Computed values

| Crystal | System | Method | Remark | Result |
|---|---|---|---|---|
| a 3-atom Rh cluster on monolayer 1T-SnS2 | lowest form found, unreacted with the surface | r2SCAN+rVV10 | this method missed its lab check; rests on an intact structure that is metastable against reacting with the surface; the flat form isn't level | energy released per atom when isolated adatoms aggregate into the cluster (positive if exothermic) -0.50 eV; dissociation energy for loss of one atom as an isolated adatom -0.40 eV; energy per atom relative to the bulk metal 1.65 eV; per-atom atomisation energy of the adsorbed cluster into gas-phase atoms, leaving the clean slab 4.14 eV |
| RuH2(PF3)4(g) dissociating to RuH2(PF3)3(g) and PF3(g) | - | B2GP-PLYP-D3(BJ)//ωB97X-D3(BJ) | not checked against measurements | 0 K bond dissociation energy 2.06 eV |
| Bi_3 cluster on 1L-WSe2 | best structure from the search, no reaction with the substrate | rev-vdW-DF2 | the same calculation in r2SCAN+rVV10 missed its lab check | energy released per atom when isolated adatoms aggregate into the cluster (positive if exothermic) 1.63 eV; dissociation energy for loss of one atom as an isolated adatom 2.22 eV; per-atom atomisation energy of the adsorbed cluster into gas-phase atoms, leaving the clean slab 1.97 eV |
| an O vacancy near the interface of HfO2 on Si(001) | 0.3 Å into the amorphous HfO2 from interface 1, the upper (001) face of Si against HfO2, total charge 0, reaction: among the atoms of the O vacancy + H2, a step that breaks Si-H, Si-H and O-Hf and forms Si-H and Si-H | r2SCAN+rVV10 | one path at one site in one model; a more direct path may be much lower; not checked against measurements | Ea,fwd 1.11 eV; Ea,rev 0.80 eV |
| amorphous 2:1:3 indium-gallium-zinc oxide | Zn atom (bonded to 4 O; 3.57 Å from the defect) at an O vacancy (charge 0; the missing O was bonded to 1 In, 1 Ga and 2 Zn; nearest metals Ga at 1.7 Å, In at 1.9 Å, Zn at 2.0 Å, Zn at 2.6 Å and Ga at 2.8 Å) | DFT (r2SCAN) | such values missed their lab check; a learned potential made the glass; it may ionize in a larger cell | nuclear quadrupole coupling constant C_Q of ⁶⁷Zn 26.3 MHz; ηQ 0.44 |
| complex of one oxygen vacancy and 2 hydrogen atoms near the a-Al2O3/a-InGaZn4O7 interface | d_int = 2.2 Å (in a-InGaZn4O7, from interface #1) | hybrid DFT (HSE06) | one site in one model | total spin moment in charge state 0 0.00 μ_B |
| rutile cell of 16 TiO2 formula units with 2 Ti replaced with Al and 1 O atom removed | lowest arrangement found, (001) film at +1% biaxial strain, space group Fmm2, the ideal rutile cell's axes a ≤ b, single domain at 0 K and fixed strain | DFT (LDA) | the same calculation in r2SCAN+rVV10 missed its lab check; the rutile cell can't hold a distortion that may lower it; functionals disagree on whether it's polar; the cell is polar, so this may be a frozen ferroelectric's response; undoped rutile TiO2 comes out much too soft | ΔD/(ε0 ΔE) normal to the film between E = ±1 MV/cm 226; field-induced polarization perpendicular to the film at 1 MV/cm 19.96 μC/cm2; volumetric energy storage density (ESD) at 1 MV/cm applied across the film thickness 6.48 J/cm³ |
| solid Hf(C8H14NO2)2(OiPr)2 (C8H14NO2 has SMILES CCN(CC)C(=O)C=C(C)[O-]) | hypothetical molecular crystal built by substitution into the Zr analogue's structure, P21/c, 4 f.u. per primitive cell | rev-vdW-DF2 | - | mean bond length ⟨d(Hf–O)⟩ 2.076 Å; closest intermolecular C···H contact 2.79 Å; intermolecular d_min(H···H) 2.24 Å; closest intermolecular O···H contact 2.56 Å; closest intermolecular Hf···C contact 4.14 Å |
| amorphous TiO2 surface with an OH density of 4.1 nm⁻² | tricarbonyl(trimethylenemethane)ruthenium adsorbed on a full inhibitor layer of pyridine (bound by pyridine + H* → C5H6N*; 1.4 per nm²), cell footprint 1.46 nm², gas pressure set to 10 Pa | transition-state theory on rev-vdW-DF2//r2SCAN+rVV10 | not checked against measurements; one patch of a glass that a learned potential made; the reference layer relaxed to a lower form; with estimated vibrations | log10 of the equilibrium fractional coverage by the intact molecule at 250 °C, ignoring reactions -8.6 |
| Si dangling bond with two Si and one O back bonds near the Si(001)/SiO2 interface | 1.2 Å into the Si from interface 1, total charge 0, reaction: Si• + HF → Si-F + H | hybrid DFT (HSE06) | one path at one site in one model; the released atom ends up bonded, not free; not checked against measurements | Ea,fwd 0.90 eV; Ea,rev 1.87 eV; reaction energy -0.96 eV |
| Σ13[001](320) symmetrical tilt grain boundary in FCC copper | - | DFT (r2SCAN) | - | radius of the largest interstitial hole, to the nearest nucleus 1.97 Å |
| gas-phase ion-pair formation e⁻ + ZnMe(hfac) → ZnMe⁺ + hfac⁻ + e⁻ | hfac: hexafluoroacetylacetonato | r2SCAN-D4//ωB97X-D3(BJ) | not checked against measurements | 0 K thermochemical threshold energy 7.83 eV |